Calculated properties

Compound  Case  Functional  Remark  Added area-specific resistance vs. the undoped boundary [fΩ m²]  Specific resistance (resistance × area) [fΩ m²]  1 − T̄ (T̄ = mean electron transmission probability) [%]  Area-normalized Landauer conductance [×10¹⁵ S/m²]
Sc-doped Σ5 (310)[001] symmetric tilt grain boundary in fcc Cu  substitutional at Cu site, 1.24 solute atoms/nm²  PBEsol + Landauer transport  the same calculation in r2SCAN missed its lab check on pure metals' clean boundaries; may not be converged  0.073  0.224  20.5  0.9130
Ta solute at the (10-12)[1-210] STGB in hcp Ru  substitutional at Ru site, 1.46 solute atoms/nm²  LAK + Landauer transport  the same calculation in r2SCAN missed its lab check on pure metals' clean boundaries; may not be converged  0.006  0.556  49.3  0.8870